Simulation summary

According to r2SCAN+rVV10//rev-vdW-DF2, acac* + H2O* → Hacac* + OH* on Mo(111) (Hacac: acetylacetone (enol), acac: acetylacetonate) (remark: the same calculation in rev-vdW-DF2 missed its lab check) has an activation energy relative to the separately adsorbed reactants of 0.20 eV.
At the optB88-vdW//rev-vdW-DF2 level, the reaction cymene* + O* → cyclo[C(C(CH3)2)CHCHC(CH3)CHCH]* + OH* on Ru(10-11) (cymene: p-cymene) (remark: the same calculation in rev-vdW-DF2 missed its lab check; the barrier may be too low, as DFT didn't follow the whole path) shows an activation energy relative to the separately adsorbed reactants of 1.25 eV.
At the r2SCAN+rVV10//rev-vdW-DF2 level, the reaction of adsorbed cyclo[CCCHCHCHCH] with adsorbed O to adsorbed cyclo[CCCCHCHCH] and OH on Ir(111) (remark: the same calculation in rev-vdW-DF2 missed its lab check) shows an activation energy relative to the separately adsorbed reactants of 1.69 eV.
At the r2SCAN+rVV10//rev-vdW-DF2 level, the surface reaction CCHCHCCHCHC* + O* ⟶ CCHCHCCHCC* + OH* on the Rh(211) slab (remark: the same calculation in rev-vdW-DF2 missed its lab check; the slab's lower magnetic state isn't used) shows an activation energy relative to the separately adsorbed reactants of 1.43 eV.
At the RPBE//rev-vdW-DF2 level, the reaction of adsorbed TiBr2 with adsorbed H to give adsorbed TiBr and adsorbed HBr on Al-terminated γ-TiAl(110) (remark: may include the slab's own magnetism) shows an activation energy relative to the separately adsorbed reactants of 2.35 eV.
According to r2SCAN+rVV10//rev-vdW-DF2, the Langmuir–Hinshelwood step SiF* + H* → HF* + Si* on Si-terminated tetragonal WSi2(112) (remark: the same calculation in rev-vdW-DF2 missed its lab check; the surface itself rearranges) has an activation energy relative to the separately adsorbed reactants of 2.41 eV.